Computed values

Compound & Symmetry & Case & Functional & Result \\
\hline
NbSe2 & P63/mmc & Zn substituting for Nb (site 1 of 2), 1 in 12 & rev-vdW-DF2 & near-Fermi-level density of states (DOS, window half-width ≈ 0.4 eV) 0.606 states/eV per atom \\
Sr$_5$Ga$_9$ & C2/m & neutral vacancy on the Ga sublattice (3-fold site), 42 atoms per supercell & r2SCAN-L & near-Fermi-level density of states (DOS, window half-width ≈ 0.4 eV) 0.419 states/eV per atom \\
Ti$_5$Si$_3$ & P6$_3$/mcm & Ni substituting for Ti (15-fold site), on 1 of 20 sublattice sites & HSE12s & near-Fermi-level density of states (DOS, window half-width ≈ 0.4 eV) 0.484 states/eV per atom \\
cubic RuScK$_2$O$_6$ & Fm$\bar{3}$m & La replacing Sc, 1 in every 4 substituted & r²SCAN & near-Fermi-level density of states (DOS, window half-width ≈ 0.4 eV) 0.421 states/eV per atom \\
La$_2$Pd$_4$ZnAl$_3$ & C222 & Ba substituting for La, on 1 of 8 sublattice sites & vdW-DF3-opt1 & near-Fermi-level density of states (DOS, window half-width ≈ 0.4 eV) 0.675 states/eV per atom \\
La$_2$IrRhP$_2$O$_2$ & P$\bar{4}$m2 & - & SOGGA11 & near-Fermi-level density of states (DOS, window half-width ≈ 0.4 eV) 0.448 states/eV per atom \\
SrPdIn & Pnma & Cd substituting for Pd, 1 in 8 & rev-vdW-DF2 & near-Fermi-level density of states (DOS, window half-width ≈ 0.4 eV) 0.511 states/eV per atom \\
Mn$_2$FeB$_2$ & P4/mbm & neutral vacancy on the B sublattice, 40 atoms per supercell & GGA-PBEsol & near-Fermi-level density of states (DOS, window half-width ≈ 0.4 eV) 0.856 states/eV per atom; spin polarization near E$_F$ 16.50 %; total spin magnetic moment of the cell 34.78 μB; maximum local spin moment 1.663 μB \\